When monoclinic Mg₅Zn₃ intermetallic in #12 is calculated with DFT (r2SCAN), the R at λ = 450 nm is 88 %, the R at λ = 550 nm is 88 %, the R at λ = 633 nm is 88 % and the R at λ = 650 nm is 88 %.

When tetragonal strontium magnesium palladium antimonide Sr₂MgPd₃Sb₄ in #115 is calculated with DFT (r2SCAN), the lightness (L*) is 60, the a* value is 6, the b* (CIELAB color) is -7 and the C* is 9.

When rhombohedral Mn₂FeTi₃(PO₄)₆ in #146 is calculated with r²SCAN+U, the magnetic moment at the Fe site is 3.48 μ_B.

We ran r²SCAN+rVV10 on orthorhombic Cs₂LiPS₄ in #70 and found that its energy above hull (E_hull) is 29 meV atom⁻¹, its cohesive energy is 3.57 eV atom⁻¹ and its density is 3.07 g/cc.

When MoNi2Pd in P4/mmm is calculated with DFT (r2SCAN), the real part of the dielectric function at 633 nm is -4.4 and the Im(ε) at 633 nm is 28.

When orthorhombic Y₂CoIrAl intermetallic in #44 is calculated with DFT (r2SCAN), the shear elastic modulus is 40.4 GPa, the elastic modulus is 108 GPa, the Poisson ratio (ν) is 0.33, the density is 7.74 g/cc, the hydrostatic bulk modulus is 106 GPa and the universal anisotropic index is 0.38.

We ran DFT (r2SCAN) on Ag7BiSe6 in R3 and found that its minimum Ag–Se interatomic distance is 2.64 Å and its minimum Bi–Se interatomic distance is 2.88 Å.

When tetragonal palladium titanium oxide PdTiO₄ in #109 is calculated with DFT (r2SCAN), the C11 is 447 GPa, the C12 is 30.4 GPa, the C13 is 175 GPa, the C33 is 421 GPa, the C44 is 110 GPa and the C66 is 17.6 GPa.